r2SCAN gives Al3RhHf2 in R-3m, no. 166 a mean atoms-in-molecules (AIM) charge on Hf of 1.18 e, a mean atoms-in-molecules (AIM) charge on Rh of -3.41 e and a mean atoms-in-molecules (AIM) charge on Al of 0.35 e.
r2SCAN+rVV10 gives tantalum pentafluoride in Pnma, no. 62 a mean atoms-in-molecules (AIM) charge on Ta of 3.26 e and a mean atoms-in-molecules (AIM) charge on F of -0.65 e.
r2SCAN predicts that AuSr2O2F in R-3m, no. 166 has a mean atoms-in-molecules (AIM) charge on Sr of 1.62 e, a mean atoms-in-molecules (AIM) charge on Au of 0.21 e, a mean atoms-in-molecules (AIM) charge on O of -1.28 e and a mean atoms-in-molecules (AIM) charge on F of -0.88 e.
r2SCAN predicts that Ru2CoLa2 in Immm, no. 71 has a mean atoms-in-molecules (AIM) charge on La of 1.24 e, a mean atoms-in-molecules (AIM) charge on Co of -0.20 e and a mean atoms-in-molecules (AIM) charge on Ru of -1.14 e.
r2SCAN predicts that TaCo4Zn in F-43m has a mean atoms-in-molecules (AIM) charge on Ta of 1.20 e, a mean atoms-in-molecules (AIM) charge on Co of -0.35 e and a mean atoms-in-molecules (AIM) charge on Zn of 0.19 e.
r2SCAN gives rock-salt praseodymium nitride in Fm-3m, no. 225 a mean atoms-in-molecules (AIM) charge on Pr of 1.84 e and a mean atoms-in-molecules (AIM) charge on N of -1.84 e.
r2SCAN gives Mn9Nb2Zr in R-3m, no. 166 a mean atoms-in-molecules (AIM) charge on Zr of 1.46 e, a mean atoms-in-molecules (AIM) charge on Nb of 0.66 e and a mean atoms-in-molecules (AIM) charge on Mn of -0.31 e.
r2SCAN gives nickel arsenic sulfide in P21/c, no. 14 a mean atoms-in-molecules (AIM) charge on Ni of 0.40 e, a mean atoms-in-molecules (AIM) charge on As of 0.22 e and a mean atoms-in-molecules (AIM) charge on S of -0.61 e.
r2SCAN gives BaTa4O11 in P6322 a mean atoms-in-molecules (AIM) charge on Ba of 1.63 e, a mean atoms-in-molecules (AIM) charge on Ta of 3.05 e and a mean atoms-in-molecules (AIM) charge on O of -1.26 e.
r2SCAN+U+rVV10 predicts that VCs2I2Br4 in I4/mmm, no. 139 has a mean atoms-in-molecules (AIM) charge on Cs of 0.84 e, a mean atoms-in-molecules (AIM) charge on V of 1.68 e, a mean atoms-in-molecules (AIM) charge on I of -0.51 e and a mean atoms-in-molecules (AIM) charge on Br of -0.59 e.
r2SCAN gives Hf2SrF10 in C2/c, no. 15 a mean atoms-in-molecules (AIM) charge on Sr of 1.78 e, a mean atoms-in-molecules (AIM) charge on Hf of 2.92 e and a mean atoms-in-molecules (AIM) charge on F of -0.76 e.
r2SCAN+rVV10 gives BeRb2GeBr6 in R3, no. 146 a mean atoms-in-molecules (AIM) charge on Rb of 0.88 e, a mean atoms-in-molecules (AIM) charge on Be of 1.69 e, a mean atoms-in-molecules (AIM) charge on Ge of 0.96 e and a mean atoms-in-molecules (AIM) charge on Br of -0.73 e.
r2SCAN gives Sr3Pd7Sb2 in P2/m a mean atoms-in-molecules (AIM) charge on Sr of 1.41 e, a mean atoms-in-molecules (AIM) charge on Pd of -0.65 e and a mean atoms-in-molecules (AIM) charge on Sb of 0.17 e.
r2SCAN predicts that SnZr4C2S in P-6m2, no. 187 has a mean atoms-in-molecules (AIM) charge on Zr of 1.71 e, a mean atoms-in-molecules (AIM) charge on Sn of -1.00 e, a mean atoms-in-molecules (AIM) charge on C of -2.21 e and a mean atoms-in-molecules (AIM) charge on S of -1.41 e.
r2SCAN+U+rVV10 gives MnAg2Cs3Br9 in P-3m1, no. 164 a mean atoms-in-molecules (AIM) charge on Cs of 0.85 e, a mean atoms-in-molecules (AIM) charge on Ag of 0.65 e, a mean atoms-in-molecules (AIM) charge on Mn of 1.38 e and a mean atoms-in-molecules (AIM) charge on Br of -0.58 e.
r2SCAN+rVV10 predicts that GaLa4TeSe2 in P2/m, no. 10 has a mean atoms-in-molecules (AIM) charge on La of 1.51 e, a mean atoms-in-molecules (AIM) charge on Ga of -1.75 e, a mean atoms-in-molecules (AIM) charge on Te of -1.40 e and a mean atoms-in-molecules (AIM) charge on Se of -1.45 e.
r2SCAN+rVV10 gives C6H5N2Cl in P-1 a mean atoms-in-molecules (AIM) charge on C of 0.36 e, a mean atoms-in-molecules (AIM) charge on H of 0.24 e, a mean atoms-in-molecules (AIM) charge on N of -1.31 e and a mean atoms-in-molecules (AIM) charge on Cl of -0.75 e.
r2SCAN+rVV10 predicts that LiNH3At in P21, no. 4 has a mean atoms-in-molecules (AIM) charge on Li of 0.89 e, a mean atoms-in-molecules (AIM) charge on N of -1.23 e, a mean atoms-in-molecules (AIM) charge on H of 0.39 e and a mean atoms-in-molecules (AIM) charge on At of -0.82 e.
r2SCAN+U predicts that NpRb2CsCl6 in P21/c, no. 14 has a mean atoms-in-molecules (AIM) charge on Cs of 0.88 e, a mean atoms-in-molecules (AIM) charge on Rb of 0.88 e, a mean atoms-in-molecules (AIM) charge on Np of 2.11 e and a mean atoms-in-molecules (AIM) charge on Cl of -0.79 e.
r2SCAN gives In2Ti4BN in P-3m1, no. 164 a mean atoms-in-molecules (AIM) charge on Ti of 1.40 e, a mean atoms-in-molecules (AIM) charge on In of -0.83 e, a mean atoms-in-molecules (AIM) charge on B of -1.97 e and a mean atoms-in-molecules (AIM) charge on N of -1.98 e.
r2SCAN+rVV10 gives Y3CeTl3Se8 in R-3m, no. 166 a mean atoms-in-molecules (AIM) charge on Tl of 0.59 e, a mean atoms-in-molecules (AIM) charge on Ce of 1.84 e, a mean atoms-in-molecules (AIM) charge on Y of 1.95 e and a mean atoms-in-molecules (AIM) charge on Se of -1.18 e.
r2SCAN+rVV10 predicts that C16H14Ag2CuN6 in C2/c, no. 15 has a mean atoms-in-molecules (AIM) charge on Cu of 1.21 e, a mean atoms-in-molecules (AIM) charge on Ag of 0.46 e, a mean atoms-in-molecules (AIM) charge on C of 0.33 e, a mean atoms-in-molecules (AIM) charge on N of -1.40 e and a mean atoms-in-molecules (AIM) charge on H of 0.07 e.
r2SCAN predicts that NiCuAsS2 in Cmc21, no. 36 has a mean atoms-in-molecules (AIM) charge on Cu of 0.59 e, a mean atoms-in-molecules (AIM) charge on Ni of 0.42 e, a mean atoms-in-molecules (AIM) charge on As of 0.29 e and a mean atoms-in-molecules (AIM) charge on S of -0.65 e.
r2SCAN predicts that RuVB in P-62m, no. 189 has a mean atoms-in-molecules (AIM) charge on V of 1.27 e, a mean atoms-in-molecules (AIM) charge on Ru of -0.54 e and a mean atoms-in-molecules (AIM) charge on B of -0.73 e.